First-principles data

In2PSb in P3m1, #156
functional: PET-OMat-S+D3(BJ) (machine-learned potential)
c44: 15.05 GPa
Poisson's ratio (Hill): 0.331
empirically predicted hardness H_V: 2.847 GPa
polycrystalline longitudinal sound velocity: 3.768 km s⁻¹
aggregate shear-wave velocity V_S: 1.895 km s⁻¹
θ_D from the mean sound velocity: 203.1 K

Sn3S2Te2Se2, atomically thin sheet
functional: PBE+D3
remark: doubtful: it includes the strain energy of another functional's geometry
alloy formation energy referenced to the corresponding Sn3S2Se4 and Sn3S2Te4 sheets: -11.02 meV atom⁻¹

α-PtO2 in P-3m1, sheet, 1 layer
functional: r²SCAN+D3(BJ)
ionisation energy: 7.33 eV

Bi2Sb2SeSTe4, sheet
functional: HSE06@PBE
ionisation energy: 5.43 eV

CrPCl in P3m1, sheet, 2 layers
functional: hybrid DFT (HSE06)
largest local spin magnetic moment μ_spin: 2.914 Bohr magnetons

intermetallic NiAg(11-20) surface in P-6m2, #187, 5.4 Å film
functional: PET-OMat-S (machine-learned potential)
surface energy per unit area: 1.17 J/m^2

boron phosphide in P63/mmc, #194, atomically thin sheet, 2 layers
functional: rev-vdW-DF2
cleaving energy: 0.37 J/m^2

GaNO4(1 0 0) surface in I-4, #82, 4.5 Å film
functional: DFT-PBEsol
mean NN distance: 1.422 Å
z_max − z_min of the slab's atomic positions: 6.564 Å
separation of the closest pair of atoms: 1.207 Å

HgZnS2 (mercury zinc sulfide) in P3m1, #156, (11-20) surface plane, 5.9 Å film
functional: DFT-PBEsol
electron affinity (EA): 4.17 eV

thallium iodide in Cmcm, #63, atomically thin sheet, 4 layers
functional: rev-vdW-DF2
electron affinity (EA): 3.15 eV
expt.: TlI (Cmcm): electron affinity = 3 eV

Sb4S3Se3 in Pmc21, Te substituting for Se (5-fold site), 1 in 12
functional: revPBE+D3(BJ)
remark: doubtful: it includes the strain energy of another functional's geometry
ΔE_sub: 0.34 eV

ScGaN2 (scandium gallium nitride) in C2, #5
functional: DFT-PBE
ρ: 5.518 g cm⁻³
mean NN distance: 2.144 Å
cell parameter a: 5.441 Å
b: 9.279 Å
cell parameter along the c axis: 5.440 Å
lattice parameter β (conventional cell): 110.3 degrees